DFT results

compound  symmetry  case  method  solution energy of Sn [eV]  tin solution energy E_sol at saturation [eV]  relaxation volume of the Sn solute [Å3]  binding energy Eb of the Sn–vacancy pair [eV]
WMo  Cmmm  dilute Sn solute  r2SCAN  1.16  1.16  3.7  0.88